Calculated properties

formula & theory & remark & workfunction of the detached gate metal [eV] & unrelaxed W$_{sep}$ [J/m2] \\
\hline
AgHf electrode on HfO$_{2}$ & r2SCAN & a learned potential made the glass & 3.661 & 2.353 \\
crystalline Ni$_{3}$Ru electrode on HfO$_{2}$ & r2SCAN & a learned potential made the glass & 4.940 & 1.355 \\